DFT results

At the r2SCAN+rVV10 level, the reaction Si-O + H2S → Si-SH + H-O of one molecule with one Si-O bond in glassy SiO2 (at one 1.63 Å bond picked for a low transition state, with the attacked Si bonded to 4 O, and the leaving O to 2 Si at an angle of 117° to the bond, in the product) (remark: a learned potential made the glass) shows a distance of the departing oxygen atom from the attacked silicon atom of 2.18 Å, an interatomic distance from the attacked Si center to the S of the reacting molecule of 2.13 Å, a separation between the incoming molecule's S and the transferred H of 2.48 Å and a distance between the leaving O and the transferred H of 0.98 Å.

At the DFT (PBEsol) level, hcp hafnium (P63/mmc, hexagonal) (r2SCAN structure) shows an a-axis ρ₀λ figure of merit in the constant-mean-free-path approximation of 14.9 ×10⁻¹⁶ Ω m², a (ρ₀λ)_c, constant mean free path of 11.8 ×10⁻¹⁶ Ω m² and a resistivity times electron mean free path (same λ for all states, from the directional mean of the conductivity) of 13.7 ×10⁻¹⁶ Ω m².

According to ωB97X-D3(BJ), gaseous CdO⁺ (doublet, cation of: cadmium monoxide) has a Cd Hirshfeld charge of 1.15 e, an O Hirshfeld charge of -0.14 e, a spin population (Hirshfeld) of the cadmium atom of -0.11 and a spin population (Hirshfeld) of the oxygen atom of 1.11.

At the RPBE ΔSCF on r2SCAN+rVV10 geometries level, a C atom (bonded to 3 H and N; one of 2 alike) of intact adsorbed HNMe2 on pristine (010) facet of Pnma NiSi (smallest lattice constant b) (coverage 0.89 per nm²) (remark: not checked against measurements; the thin slab distorts; the surface is metastable, as it has a lower form) shows a core-level C 1s binding-energy shift (relative to C bonded to 3 H and N in gaseous HNMe2, after adding the adsorbate-free surface's work function) of -0.51 eV.

According to transition-state theory on r2SCAN+rVV10, the reaction Hf(NMe2)4 → Hf(NMe2)3* + NMe2* (Hf(NMe2)4 = tetrakis(dimethylamido)hafnium) at a full inhibitor layer of butylamine (bound by BuNH2 → C4H10N* + ½ H2; 6.1 per nm²) on bare W(110) (1.48 nm² cell, gas at 10 Pa) (remark: not checked against measurements; a surface atom is drawn up, over an unknown barrier; from a constrained structure, not a true saddle; with estimated vibrations) has a log₁₀ of the Arrhenius prefactor for the surface reaction starting from the adsorbed state, in s⁻¹, at 250 °C of 8.2 and a log k (base 10, k in s⁻¹) for the surface reaction from the adsorbed state at 250 °C of -83.2.

According to r2SCAN meta-GGA, an O atom (of a hydroxyl; neighbours In at 2.13 Å (which has 5 O), In at 2.17 Å (6 O); H at 0.985 Å; 0.98 Å from the defect) at an O vacancy holding two H (charge 0; as one H on metal and a hydroxyl; the missing O was bonded to 3 In; nearest metals In at 2.0 Å, In at 2.1 Å, In at 2.3 Å, Zn at 3.0 Å and Zn at 3.2 Å) in non-crystalline InGaZnO4 (remark: not checked against measurements; a learned potential made the glass; it may ionize in a larger cell; includes a lasting rearrangement of the glass; with the core hole its sign may differ) has an O 1s binding energy shift without final-state effects, relative to the O average in the defect-free film of 0.71 eV and an O 1s binding energy shift in the initial-state approximation, relative to the same atom without the defect of 0.91 eV.

At the r2SCAN+rVV10 level, the etch step (*Si)CF3 → *SiF + CF2(g) (CF2 leaving; once the site has reacted with 2 F2; C in place of the reacting Si atom) on (100) silicon with a 2×1 dimer reconstruction and every dimer atom singly F-terminated (1.18 nm² cell) (remark: its k-points omit Γ, so the gap may be too wide) shows a slab valence band maximum (VBM) including surface states, relative to vacuum, before reaction of -6.85 eV and an energy of the lowest unoccupied state of the initial slab, referenced to vacuum of -5.26 eV.

According to HSE06 ΔSCF on r2SCAN geometries, Hf_Al in wurtzite aluminum nitride (charge +1, atom: N with 3 Al at 1.91 Å and 1 Hf at 2.05 Å, 2.0 Å from the defect) (remark: such values missed their lab check) has a N 1s binding energy shift with respect to the pristine bulk of 0.78 eV.

At the r2SCAN+rVV10//rev-vdW-DF2 level, CHCHCC on the Co/Si-terminated (110) surface of CoSi2 (remark: the same calculation in rev-vdW-DF2 missed its lab check) shows a formation energy ΔEf with respect to gaseous CH4 and H2 of 5.92 eV.

According to DFT (PBEsol), w-ZnO:Mg with Mg at 33.3% of cation sites ((0001) film at -2% biaxial strain, one quasi-random Zn32Mg16O48 cell, single domain) (remark: not checked against measurements) has an elastic constant C11 of 203 GPa, an elastic constant C12 of 124 GPa, an elastic constant C13 of 108 GPa, an elastic constant C33 of 233 GPa and an elastic constant C44 of 35 GPa.

According to ωB97M-V//PBE0-D3(BJ), the gas-phase reaction In(iPr)Cl2 → InCl2 + iPr (remark: not checked against measurements) has a bond dissociation enthalpy at 298 K of 228.9 kJ/mol, a Gibbs free energy of reaction at 298 K and 1 bar of 175 kJ/mol, a Gibbs free energy of reaction at 500 K and 1 bar of 136 kJ/mol and a Gibbs free energy of reaction at 700 K and 1 bar of 98 kJ/mol.

According to r2SCAN meta-GGA, an O atom (bonded to 1 In and 2 Zn; 2.93 Å from the defect) at an O vacancy holding two H (charge 0; as two H on metals; the missing O was bonded to 1 Ga and 2 Zn; nearest metals Zn at 1.8 Å, Zn at 1.9 Å, Ga at 2.4 Å, Zn at 3.3 Å and Ga at 3.3 Å) in amorphous indium gallium zinc oxide with an atomic ratio of In:Ga:Zn = 1:1:4 (remark: such values missed their lab check; a learned potential made the glass) has a NQCC C_Q for ¹⁷O of 4.36 MHz and a quadrupole asymmetry parameter η of 0.82.

According to transition-state theory on ωB97M-V//r2SCAN+rVV10, the reaction HCOOH → O2CH* + H* (by O-H scission, opening one of the surface's Si-N bonds) on amorphous Si3N4 surface with 4.3 NH2 nm⁻² and 4.3 NH nm⁻² (1.16 nm² cell, gas at 10 Pa) (remark: r2SCAN+rVV10 missed its lab check on sticking probabilities; its edge-sharing tetrahedra may be unusually reactive; one patch of a glass that a learned potential made; the product can fall back, so it assumes a further step that takes 1 s; the saddle may be that of another motion; the slab has a lower form; with estimated vibrations) has a log₁₀ of the net reaction rate per surface site (s⁻¹) at 150 °C, side reactions ignored of -2.9, a log₁₀ of the net reaction rate per surface site (s⁻¹) at 250 °C, side reactions ignored of -4.9, a log₁₀ of the net reaction rate per surface site (s⁻¹) at 350 °C, side reactions ignored of -6.2 and a log₁₀ of the net reaction rate per surface site (s⁻¹) at 450 °C, side reactions ignored of -7.2.

According to rev-vdW-DF2, Ga in place of one Cu atom 4.1 Å below the Cu(111) surface has a vertical offset of Ga above the highest atoms of the clean substrate of -4.14 Å, an off-site displacement of Ga of 0.01 Å, a r(Ga–nearest Cu) of 2.57 Å, a Bader charge on Ga of 0.27 e and a Δr_max (host atoms) of 0.03 Å.

At the rev-vdW-DF2 level, surface decomposition of SiClI* to SiCl* + I* on the Si termination of tetragonal-phase WSi2(112) (remark: the saddle is mainly another motion than the bond's breaking) shows a TS Si···I distance (bond cleavage) of 2.62 Å, a magnitude of the imaginary frequency at the transition state in the rigid-slab approximation of 17 cm^-1, a net atomic Bader charges summed over the adsorbate in the transition state of -0.26 e and a change in forward activation energy on including zero-point energy of -0.01 eV.

At the harmonic transition-state theory on RPBE//rev-vdW-DF2 level, the reaction Ti(HBr)(NH2)Br2* → Ti(NH2)Br2* + HBr* on N/Ti-terminated TiN(100) (remark: freeing the products takes more than this barrier; only an estimate, as no saddle converged; a reactant or product has no intact minimum) shows a log10(kf/s⁻¹) at 200 °C of 12.2, a log10(kf/s⁻¹) at 300 °C of 12.3 and a log10(kf/s⁻¹) at 400 °C of 12.4.